First-principles data

According to r2SCAN meta-GGA, L10 FePd (P4/mmm) has a shear modulus of 73 GPa and a Young's modulus of 193 GPa.
According to r2SCAN+rVV10, boron subarsenide (Pmna) has a shear modulus of 140 GPa and a Young's modulus of 327 GPa.